Calculated properties

Mg diffusion along the (10-11)[1-210] symmetric tilt grain boundary in hcp Ru by RPBE (remark: the same calculation in r2SCAN missed its lab check) => segregation energy from its most stable site in bulk Ru (negative if bound) -0.30 eV
Mo diffusion along the coincidence interface of Ru(0001) with Ta-terminated WC-type TaN(0001), lattices matched 16:13 by surface cells, in-plane rotation 13.9°, TaN lattice strained to fit by 2.2% and 2.2% by GGA-PBEsol (remark: the same calculation in r2SCAN missed its lab check; an idealized interface; metastable, as the host can rebuild around the defect) => segregation energy from its most stable site in bulk Ru (negative if bound) -0.12 eV